- YGaSiGe (P4/mmm), (1,1) superlattice: r2SCAN density of states within about 0.4 eV of the Fermi level 0.372 states/eV per atom
- CuAu-ordered AlGaN2 (P-4m2), 1 + 1 superlattice: PBEsol static dielectric constant 9.3
- MnCdSe2 (P-3m1), (1,1) superlattice: HSEsol net magnetic moment 1.25 μB per atom
- Cu2AlGaO4 (P-3m1), (1,1) superlattice: HSE06 volume 10.5 Å³ per atom
- InGaAl2Sb4 (P222): HSE06 density of states within about 0.4 eV of the Fermi level 0.302 states/eV per atom
- Nb3Ti2Mo2 (R-3m): PBEsol formation energy -0.07 eV per atom
- Ag2SiTeSe2 (Cmc21): r2SCAN onset of strong absorption (10 per μm) 1.982 eV, reflectance at 589 nm 31.87 %, refractive index at 589 nm 3.428, extinction coefficient at 589 nm 0.721, refractive index at 193 nm 1.946, extinction coefficient at 193 nm 1.671
- TlRbLi2TeSe (Pm), 2 + 2 superlattice: PBEsol formation energy -0.92 eV per atom
- HgCN2 (R-3m): PBEsol formation energy 0.48 eV per atom [lab value: HgCN2 (phase not stated): formation enthalpy = 276 kJ/mol, or 0.715 eV/atom (298 K)]
- Mo6RhGa (Pm-3): PBEsol theoretical band gap 0.00 eV
- NiIrGe2 (Pmc21), 1 + 1 superlattice: MACE-MPA-0 (machine-learned potential) formation energy -0.31 eV per atom
- Cu2CrSbTe4 (R-3m), (1,1) superlattice: LDA net magnetic moment 0.38 μB per atom